Calculated properties

## Co3FeN4 in I-42m
r2SCAN with spin–orbit coupling results
magnetic anisotropy constant: -1.86 MJ/m³
magnetic anisotropy energy: -0.30 meV per magnetic atom
spin magnetisation: 0.20 T

## triclinic GaCr$_3$S$_5$ in P1, #1
r2SCAN results
mean Bader charge (Ga): 0.66 e
mean Bader charge (Cr): 1.39 e
mean Bader charge (S): -0.97 e